At the DFT (r2SCAN) level, Sc<sub>2</sub>Co<sub>3</sub>Pt (No. 166) shows an E<sub>f</sub> of -0.57 eV/atom.
At the r2SCAN+rVV10 level, La<sub>4</sub>FeBi<sub>2</sub> (No. 139) shows an incompressibility K of 54.6 GPa.
According to DFT (r2SCAN), YbAg<sub>3</sub>P<sub>2</sub>S<sub>8</sub> (No. 15) has an E<sub>f</sub> of -0.61 eV/atom.
At the r2SCAN+rVV10 shifted to the HSE06 gap level, Cs<sub>2</sub>HgTiS<sub>4</sub> (No. 70) shows a direct-transition absorption onset at α = 1 × 10⁴ cm⁻¹ of 3.63 eV, a calculated absorption edge offset above E<sub>g</sub> of 0.17 eV, a direct-transition absorption onset at α = 10 × 10⁴ cm⁻¹ of 3.85 eV, an α at 589 nm (direct transitions only) of 0.00 per μm and an ideal solar cell efficiency for a 0.5 μm thick absorber with direct absorption only of 0.8 %.
According to DFT (r2SCAN), ScRhIn<sub>4</sub>Ga (No. 123) has a worst-axis ρ<sub>0λ</sub> of 21.7 ×10⁻¹⁶ Ω m².
According to DFT (r2SCAN), Sc4Mg5In (C2/m) has a plasma energy ħω_p of 3.02 eV, an RMS Fermi velocity of 3.50 ×10⁵ m/s, a resistivity–mean free path product (ρλ) of 20.4 ×10⁻¹⁶ Ω m², a lowest free-carrier plasma energy of 2.86 eV, a maximum plasma energy ħω_p of 3.20 eV and an electrical resistivity times electron mean free path (ρ·λ) for transport along the best axis of 19.1 ×10⁻¹⁶ Ω m².
At the DFT (r2SCAN) level, Th<sub>2</sub>OsPt<sub>3</sub>Si<sub>4</sub> (No. 115) shows a main component V<sub>zz</sub> of the EFG tensor at Th of 11.5 ×10²¹ V/m², a (V<sub>xx</sub> − V<sub>yy</sub>)/V<sub>zz</sub> at the Th site of 0.38, a Th quadrupolar coupling constant C<sub>Q</sub> (absolute value) of 868 MHz and a highest pure quadrupole resonance frequency of thorium of 253 MHz.
According to DFT (r2SCAN), SrPdZn<sub>2</sub> (No. 166) has an unscreened Drude plasma energy of 5.55 eV, a smallest eigenvalue of the unscreened plasma frequency tensor of 3.07 eV, a lowest plasmon energy of 7.03 eV, a −Re(ε)/Im(ε) at a wavelength of 633 nm of 1.4, an α<sub>s</sub> (opaque sample) of 33 % and a daylight transmittance of a 10 nm film of 53 %.
At the DFT (r2SCAN) level, BaNbRuAs<sub>2</sub> (No. 119) shows a mean Bader charge on barium atoms of 1.33 e, a mean Bader charge on niobium atoms of 1.26 e, a mean Bader charge on ruthenium atoms of -0.45 e and a mean Bader charge on arsenic atoms of -1.07 e.
At the r2SCAN shifted to the HSE06 gap level, Li<sub>8</sub>As<sub>2</sub>Se (No. 71) shows a refractive index n<sub>a</sub> at 589 nm of 2.68, a refractive index along the b axis at 589 nm of 2.81 and a refractive index along the c axis at 589 nm of 2.74.
According to DFT (r2SCAN), Li5TcO5 (C2/m) has a magnetization M of 0.00 Bohr magnetons per atom.
According to DFT (r2SCAN), HfRhAl (No. 189) has a shear modulus of elasticity of 52.4 GPa, a Young's modulus of 142 GPa, a Poisson's ratio σ of 0.36, a calculated density of 10.2 g/cm3, an incompressibility K of 166 GPa and a universal anisotropic index of 2.1.
At the r2SCAN shifted to the HSE06 gap level, K<sub>2</sub>Ta<sub>2</sub>O<sub>3</sub>F<sub>6</sub> (No. 62) shows a refractive index n<sub>a</sub> at 589 nm of 1.65, a refractive index along the b axis at 589 nm of 1.69 and a refractive index along the c axis at 589 nm of 1.65.
According to DFT (r2SCAN), La<sub>6</sub>AgZn<sub>3</sub> (No. 11) has a per-atom electron population of the occupied Zn(3d) states of 9.9 and a mean energy of the filled zinc 3d states measured from the Fermi level of -7.05 eV.
According to DFT (r2SCAN), bismutocolumbite (BiNbO<sub>4</sub>) has a Nb quadrupolar coupling constant C<sub>Q</sub> (absolute value) of 22.1 MHz and a highest pure quadrupole resonance frequency of niobium of 3.36 MHz.
At the DFT (r2SCAN) level, CaLa<sub>5</sub>Au<sub>6</sub> (No. 71) shows a hyperbolic bandwidth of 0.00 eV and a mean imaginary dielectric constant ε₂ due to interband transitions at wavelengths of 800 to 2500 nm of 27.